Computed values

Calculations on a neutral vacancy on the aluminum sublattice in tetragonal Al<sub>4</sub>Sb<sub>3</sub>P (space group P-42m) (-1% biaxial (001) strain, 32-atom supercell, elemental reference states) with PET-OMat-S (machine-learned potential) yield an E<sub>f</sub> of 2.4 eV.
Calculations on a neutral vacancy on the oxygen sublattice (2-fold site) in orthorhombic Ag<sub>2</sub>O<sub>3</sub> (disilver trioxide) (space group Fdd2) (30-atom supercell, Ag-rich conditions) with SevenNet-l3i5 (machine-learned potential) yield an E<sub>f</sub> of 0.0 eV.
With PBE, we obtain for a neutral O interstitial in Cu2Al3 (space group P-3m1) (30-atom cell, Al-rich) an E<sub>f</sub> of -2.5 eV.
Calculations on a neutral germanium antisite on the tin site in trigonal SnSi<sub>2</sub>Ge<sub>3</sub> (space group P3m1) (24-atom supercell, referenced to the pure elements) with PET-OMat-S (machine-learned potential) yield an E<sub>f</sub> of -0.3 eV.
With PET-MAD-S 1.6 (machine-learned potential), we obtain for a neutral vacancy on the zirconium sublattice in cubic ZnNi<sub>4</sub>Zr (space group F-43m) (24-atom supercell, referenced to the pure elements) an E<sub>f</sub> of 4.6 eV.
Calculations on a neutral vacancy on the selenium sublattice (next to 2 Ta and 1 Zr) in a sheet of TaZrHfSe<sub>6</sub> (27-atom supercell, referenced to the pure elements) with r2SCAN yield an E<sub>f</sub> of 2.6 eV.
Calculations on the neutral nickel self-interstitial in orthorhombic Ni<sub>3</sub>CoSi<sub>8</sub> (space group Pmmm) (24-atom supercell, referenced to the pure elements) with LDA (remark: doubtful: it includes the strain energy of another functional's geometry) yield an E<sub>f</sub> of 0.6 eV.
Calculations on a neutral lithium antisite on the tin site in cubic SnAgLi<sub>2</sub> (space group Fm-3m) (32-atom supercell, referenced to the pure elements) with PBEsol yield an E<sub>f</sub> of 0.5 eV.
Calculations on a neutral O vacancy (site 1 of 3) in Al2O3 (space group R3m) (35-atom cell, Al-rich) with r2SCAN yield an E<sub>f</sub> of 0.8 eV.
Calculations on a neutral yttrium antisite on the cobalt site in tetragonal Co<sub>4</sub>ScYB<sub>4</sub> (space group P4/mmm) (40-atom supercell, referenced to the pure elements) with r2SCAN yield an E<sub>f</sub> of 5.5 eV.
Calculations on a neutral vacancy on the nitrogen sublattice in hexagonal TiN (titanium mononitride) (space group P6<sub>3</sub>/mmc) (36-atom supercell, N-rich conditions) with PBE (remark: doubtful: it includes the strain energy of another functional's geometry) yield an E<sub>f</sub> of 2.5 eV.
With PBE, we obtain for a neutral vacancy on the tantalum sublattice in hexagonal TaHfN<sub>2</sub> (space group P-6m2) (36-atom supercell, referenced to the pure elements) an E<sub>f</sub> of 2.2 eV.
With PBE, we obtain for a neutral vacancy on the silicon sublattice in trigonal SiGe (space group P3m1) (36-atom supercell, Si-rich conditions) (remark: doubtful) an E<sub>f</sub> of 2.2 eV.
With PBE, we obtain for a neutral vacancy on the silicon sublattice (next to 3 Mo, 5 Si and 2 W) in orthorhombic MoW<sub>2</sub>Si<sub>6</sub> (space group C222) (36-atom supercell, referenced to the pure elements) an E<sub>f</sub> of 1.0 eV.
With MACE-MPA-0 (machine-learned potential), we obtain for a neutral vacancy on the zinc sublattice in monoclinic Zn<sub>2</sub>Na<sub>2</sub>O<sub>3</sub> (space group P2<sub>1</sub>/c) (28-atom supercell, referenced to the pure elements) an E<sub>f</sub> of 4.1 eV.
Calculations on a neutral hydrogen interstitial in tetragonal TiZrHf<sub>2</sub>O<sub>8</sub> (space group I-4) (24-atom supercell, referenced to the pure elements) with PET-OMat-S (machine-learned potential) yield an E<sub>f</sub> of 1.8 eV.